Simulation summary

| formula | space group | method | electrical resistivity at 300 K [μΩ·cm] |
|---|---|---|---|
| ZrHfN2 | Pmma, no. 51 | PBEsol | 14.3 |
| Ta3Si4 | I4/mmm | PBEsol | 15.1 |